formula	space group	case	functional	remark	result
decomposition of adsorbed Al(iPr-amd)(CH3) to adsorbed Al(CH3) and adsorbed N,N'-diisopropylacetamidinate on the CoAl(110) surface terminated by both aluminum and cobalt	-	iPr-amd: N,N'-diisopropylacetamidinate	r2SCAN+rVV10//rev-vdW-DF2	this method puts whole depositions too far uphill; the slab's lower magnetic state isn't used	ΔE of reaction with adsorbates at infinite separation -0.29 eV
a-InZnO (In:Zn = 5:1)	-	O atom (bonded to 4 In; 3.90 Å from the defect) at an O vacancy (charge +2; the missing O was bonded to 4 In; nearest metals In at 2.1 Å, In at 2.2 Å, In at 2.3 Å, In at 2.3 Å and In at 3.4 Å)	HSE06 on r2SCAN geometries	such values missed their lab check; a learned potential made the glass; includes a lasting rearrangement of the glass	¹⁷O QCC (C_Q) -1.29 MHz
gaseous MoO2Br2	-	-	ωB97X-D3(BJ)	-	permanent dipole moment 1.25 D
monoclinic hafnium oxide	-	Mg_Hf-V_O, net charge 0, at the O lattice position having 3 Hf atoms 2.04 to 2.14 Å away	r2SCAN	-	Bader effective charge of an individual O atom at a distance of 3.3 Å from the defect center -1.36 e; Bader effective charge of an individual Hf atom at a distance of 3.7 Å from the defect center 2.65 e; Bader effective charge of an individual Hf atom at a distance of 4.3 Å from the defect center 2.65 e; Bader effective charge of an individual O atom at a distance of 5.2 Å from the defect center -1.33 e; Bader effective charge of an individual Hf atom at a distance of 5.3 Å from the defect center 2.65 e
CH⁺ + N dissociation pathway of isolated HCN⁺	-	parent molecule: hydrogen cyanide	ωB97M-V//ωB97X-D3(BJ)	not checked against measurements	dissociation energy (T = 0 K) 6.94 eV
Si substituting for Cu at the coincidence interface of Al-terminated θ-CuAl2(001) with TiN(001)	-	Γ = 1/0.72 atoms/nm², 1:4 interface supercell, twisted by 0°, TiN lattice strained 0.3% and 0.3%	r2SCAN	this method missed its lab check; an idealized interface, with no sites tried inside the TiN	change in Griffith work of interfacial separation per solute atom (Rice-Wang, negative if embrittling), solute on the CuAl2 fracture surface -0.38 eV; change in Griffith work of interfacial separation due to the solute, per unit area, solute on the CuAl2 free surface after cleavage -0.08 J/m^2
aqueous [YF5(H2O)]²⁻ ion	-	geometry: octahedral, multiplicity: 1	B3LYP-D4/C-PCM with no outer waters	-	shortest bonded Y–F distance 2.149 Å; greatest distance from Y to a bonded F atom 2.185 Å; Y–OH2 bond length 2.502 Å
the reaction Me-amd* + CH3CH2OH* → HMe-amd* + CH3CH2O* on Rh(111)	-	HMe-amd: N,N'-dimethylacetamidine, Me-amd: N,N'-dimethylacetamidinate	rev-vdW-DF2	-	length of the breaking O-H bond in the transition state 1.18 Å; N–H distance in the transition state, forming bond 1.35 Å; magnitude of the TS imaginary frequency with the slab atoms held fixed 832 cm⁻¹; net charge on the adsorbate at the saddle point (Bader partitioning) -0.56 e; zero-point energy correction to the forward activation energy -0.13 eV
methylated a-SiO2 slab modeling SiOCH, bearing 2.8 Si-CH3 groups and 1.4 OH groups per nm²	-	(cyclopentadienyl)tris(dimethylamido)hafnium adsorbed, 1.45 nm² surface unit cell	transition-state theory on optB88-vdW//r2SCAN+rVV10	not checked against measurements; one patch of a glass that a learned potential made; the slab may have a lower form	activation energy of non-dissociative desorption at 250 °C (Arrhenius) 1.11 eV; lg(k_des/s⁻¹), molecular desorption, T = 150 °C 6.4; lg(k_des/s⁻¹), molecular desorption, T = 250 °C 8.9; lg(k_des/s⁻¹), molecular desorption, T = 350 °C 10.6; lg(k_des/s⁻¹), molecular desorption, T = 450 °C 11.9
Ba-site-substituted BaZrO3 in the perovskite structure (2 Ca per 8 f.u.)	-	1 SQS, SG Pmm2, stress = 0, pseudocubic a ≤ b ≤ c	PBEsol	not checked against measurements; the perovskite cell's tilts and polarity may come from its cation order; the cell is polar, so this may be a frozen ferroelectric's response; includes local shifts around the defects	ionic polarization P_ion (nominal charges) 7.4 μC cm⁻²
the reaction PtCl2(CO)2(g) + 2 SiH4(g) → PtSi(s) + SiCl2(g) + 2 CO(g) + 4 H2(g)	-	-	rev-vdW-DF2	this method missed its lab check, putting depositions too far uphill	reaction energy (electronic) -0.57 eV; Gibbs reaction energy at 200 °C, all gases at 1 bar each -3.22 eV; Gibbs reaction energy at 300 °C, all gases at 1 bar each -3.71 eV; Gibbs reaction energy at 400 °C, all gases at 1 bar each -4.21 eV
anatase TiO2:Sc,H (2 Sc replacing Ti, 2 interstitial H, 8-formula-unit cell)	-	most stable configuration found, cell and ions fully relaxed, P-1 symmetry, ideal anatase axes (a ≤ b)	PBEsol	the same calculation in PBEsol on the r2SCAN+rVV10 structure missed its lab check	aa component of the electronic dielectric tensor 6.11; high-frequency relative permittivity ε∞ in the b direction 5.55; ε^∞_cc 5.17
Al(CH3CH(CH2)CH3)Cl2* → AlCl2* + CH3CH(CH2)CH3* on the Al-terminated Al3Ta(110) surface	-	-	rev-vdW-DF2	this method puts whole depositions too far uphill	ΔE of reaction with adsorbates at infinite separation 0.63 eV
isolated neutral Si–Pt atom pair	-	collision: head-on, energy: CM frame, electronic state: lowest found	scalar-relativistic PBE0	not checked against measurements; lacks spin-orbit coupling, which matters here	r_min at 1 eV 1.601 Å; r_min at 3 eV 1.554 Å; r_min at 10 eV 1.441 Å; r_min at 30 eV 1.272 Å; r_min at 100 eV 1.038 Å; r_min at 300 eV 0.809 Å
S⁻ formation via the gas-phase ion-pair process SiS + e → S⁻ + Si⁺ + e	-	-	r2SCAN-D4//ωB97X-D3(BJ)	not checked against measurements	thermodynamic threshold energy at 0 K 12.41 eV
β-gallium oxide	C2/m, #12	O_i-O_i, charge +2, on the O site with 3 Ga at 1.84 to 1.94 Å, atom: Ga with 4 O at 1.79 to 2.08 Å, 2.6 Å from the defect	r2SCAN	-	ground-state Bader charge of Ga 1.90 e; change in Ga Bader charge relative to the perfect crystal -0.01 e
α-alumina	-	As_O, q = 0, S = 1/2, approximately C2 symmetry	HSE06	-	summed spin population Σρ(Al) 0.12 electrons; summed spin population Σρ(As) 0.59 electrons; summed spin population Σρ(O) 0.29 electrons
W(110) (clean surface)	-	reaction AlMe3 → AlMe2* + Me* (AlMe3 = trimethylaluminium) at a full inhibitor layer of (dimethylamino)trimethylsilane (bound by SiMe3(NMe2) → SiC5H14N* + ½ H2; 2.0 per nm²), 1.48 nm² surface unit cell	rev-vdW-DF2//r2SCAN+rVV10	not checked against measurements	ΔEr for forming the adsorbed products from the non-interacting reactants -1.28 eV
B on the Si site at the coincidence interface between tetragonal WSi2(110) and N-terminated TiN(111)	-	Γ = 1/0.71 atoms/nm², 4:9 interface supercell, twisted by 0.2°, TiN lattice strained 1.2% and 0.4%	r2SCAN	not checked against measurements; an idealized interface, with no sites tried inside the TiN	FS segregation energy on the TiN side of the fracture with respect to substitutional solute in bulk WSi2 (negative favors segregation) 1.12 eV
ionizing electron–TiF3(NH2) collision producing TiF3 + NH2⁺ + 2e in the gas phase	-	-	r2SCAN-D4//ωB97X-D3(BJ)	not checked against measurements	thermodynamic threshold energy at 0 K 14.74 eV
interstitial Mg impurity in a-Si:H with hydrogen concentration of 10 at.%	-	charge: 0, configurational average over supercells	DD-PBE0 on r2SCAN geometries	not checked against measurements; a learned potential made the glass; a saddle is unconfirmed; charge or spin leaves the guest in some cells; an electronic state is unsure; may be too low, as a lower state was found	overall barrier to travel 10 Å from the most stable position 1.96 eV
amorphous In-Ga-Zn oxide (In:Ga:Zn = 5:1:6)	-	O atom (bonded to 4 In; 3.97 Å from the defect) at interstitial H (charge -1; as a hydroxyl; nearest metals Zn at 2.4 Å, In at 2.6 Å, In at 2.8 Å, In at 2.9 Å and In at 3.1 Å)	r2SCAN	not checked against measurements; a learned potential made the glass; metals trap two of the electrons, and in HSE06 such forms are almost never as stable as charge +1; includes a lasting rearrangement of the glass; without the cell's charged background, about 0.2 eV higher per unit of positive charge; with the core hole its sign may differ	initial-state O 1s core-level binding energy shift relative to the O average in the defect-free film 0.47 eV; initial-state ΔBE(O 1s) vs. the same atom without the defect -0.18 eV
Rh2Si	Pnma	0.2 at.% excess Si	r2SCAN + dilute-defect thermodynamics	this method missed its lab check on diffusion in compounds; a lower path may exist	Q_eff (Si vacancy, ∥ c, 300 °C), formation plus migration 6.41 eV; effective activation energy for diffusion along c via the Rh antisite-vacancy pair at 300 °C (formation + migration) 10.15 eV; total effective activation energy along c for diffusion by vacancy pairs (divacancies) at 300 °C, formation plus migration 4.96 eV
chlorine loss from adsorbed SiCl3 (SiCl3* → SiCl2* + Cl*) on the Si/Ti-terminated C54-TiSi2(131) slab with bulk axes a < b < c	-	-	optB88-vdW//rev-vdW-DF2	the same calculation in rev-vdW-DF2 missed its lab check	Ea from the adsorbed reactant 0.04 eV
gas-phase dissociative electron attachment e⁻ + SiHMeCl2 → SiHCl2⁻ + CH3	-	-	CCSD(T)//ωB97X-D3(BJ)	not checked against measurements	thermodynamic threshold energy at 0 K 1.62 eV
gas-phase reaction RuCp2 + HF → RuCpF + CpH	-	-	ωB97M-V//PBE0-D3(BJ)	not checked against measurements	ΔH_rxn at 298 K 252.2 kJ mol⁻¹; ΔG_rxn at 298 K and 1 bar 231 kJ mol⁻¹; ΔG_rxn at 500 K and 1 bar 218 kJ mol⁻¹; ΔG_rxn at 700 K and 1 bar 206 kJ mol⁻¹
a-InZnO (In:Zn = 1:5)	-	Zn atom (with a share of the trapped electrons; neighbours O at 1.89, 1.98 and 2.06 Å; nearest metal Zn at 2.46 Å; 2.44 Å from the defect) at interstitial H (charge -1; as a hydroxyl; nearest metals Zn at 2.4 Å, Zn at 2.5 Å, Zn at 2.5 Å, Zn at 2.5 Å and Zn at 2.6 Å)	r2SCAN	not checked against measurements; a learned potential made the glass; it may ionize in a larger cell; metals trap two of the electrons, and in HSE06 such forms are almost never as stable as charge +1; without the cell's charged background, about 0.2 eV higher per unit of positive charge; with the core hole its sign may differ	initial-state Zn 1s core-level binding energy shift relative to the Zn average in the defect-free film 0.71 eV; initial-state ΔBE(Zn 1s) vs. the same atom without the defect 0.91 eV
Hf0.5Zr0.5O2:Sm (Pca2₁, 6.25% cation-site substitution, 1.56% of O sites vacant for charge balance)	-	fully relaxed, one Hf15Zr15Sm2O63 SQS, lowest unconstrained polarization switching pathway found for 32 f.u.	HSE06 on r2SCAN+rVV10 geometries	4f levels left out	calculated E_gap (at the transition state) 5.28 eV
2×1-reconstructed Si(001), otherwise H-terminated	-	reaction SnH3* → SnH* + H2(g) (elimination from an adsorbed fragment; the group's H leaves with one of its own H atoms) at the two atoms of one dimer (Ge-SnH3 and Ge-H), surface cell area 2.36 nm²	RPBE//r2SCAN+rVV10	not checked against measurements; a higher saddle may lie on the way; the surface rearranged as it relaxed	activation energy 1.31 eV; Eb,rev referenced to the adsorbed products 0.80 eV
β-Si3N4(0001) surface with 6.0 NH2/nm² and 6.0 NH/nm²	-	reaction N-H* + AlMe2(OiPr) → N-AlMe2* + iPrOH (first ligand exchange), 1.50 nm² surface cell	r2SCAN+rVV10	-	TS bond length of the new H-O bond 1.13 Å; TS bond length of the new Al-N bond 1.91 Å; TS bond length of the scissile N-H bond 1.46 Å; TS bond length of the scissile Al-O bond 1.91 Å; lower limit for the imaginary reaction-coordinate frequency of the activated complex 778 cm⁻¹
polar orthorhombic (Pca21) ZrO2 with Ce on 6.25% of the cation sites	-	(001) epitaxial film, -1% biaxial strain, alloy modeled by one Zr30Ce2O64 SQS	LDA	not checked against measurements	average clamped static dielectric constant 25.3; out-of-plane static dielectric constant at fixed strain 27.6; ε∞ (mean) 5.65; εa at fixed strain (static, long axis) 21.6; constant-strain static dielectric constant, b-axis component 26.6; static dielectric constant along the polar c axis at fixed strain 27.6
reaction cyclo[CH(CH(CH3)2)CH2CH2CH(CH3)CH2CH2]* → cyclo[C(CH(CH3)2)CH2CH2CH(CH3)CH2CH2]* + H* on Ru(10-15)	-	-	rev-vdW-DF2	this method missed its lab check	Ea from the adsorbed reactant 0.69 eV; ETS − E(gas-phase reactant) -0.62 eV